First-principles data

| compound | system | method | remark | result |
|---|---|---|---|---|
| bare α-Al2O3(1-102) | ordered monolayer of the carboxylic acid C5H10O2 (R-COOH → RCOO* + H*, R = butyl, H* on a surface anion) | rev-vdW-DF2 | this kind of calculation missed its lab check | packing density with the lowest energy per molecule (out of 2.74 and 4.11) 4.11 molecules/nm² |
| Si–O bond hydrolysis of Si(OH)3-OH in water | 2 further explicit waters, in pure water, associative path | LC-ωPBE-D3(BJ)/SMD//B3LYP-D4 | this method missed its lab check; the change with temperature is unreliable | log10 of the Eyring rate per bond in s⁻¹ (80 °C, in pure water) -3.0; log10 of the Eyring rate per bond in s⁻¹ (160 °C, in pure water) -1.9 |
| In-Ga-O in the amorphous phase (In:Ga at. ratio 1:5) | O atom (bonded to 3 Ga; 3.70 Å from the defect) at interstitial H (charge +1; as a hydroxyl; nearest metals Ga at 2.4 Å, Ga at 2.6 Å, Ga at 2.7 Å, In at 2.8 Å and In at 2.9 Å) | LAK on r2SCAN geometries | such values missed their lab check; a learned potential made the glass | quadrupole coupling C_Q of ¹⁷O 5.01 MHz |
| step NH3* + Br* → NH2* + HBr* on Mo(321) with a preadsorbed Br coverage of 6.3 nm⁻² | 1.11 nm² cell | r2SCAN+rVV10//rev-vdW-DF2 | the same calculation in rev-vdW-DF2 missed its lab check on clean surfaces' barriers; the layer rearranges into a higher form than its reference, and a lower one may exist | activation barrier from the separately adsorbed reactants 1.84 eV |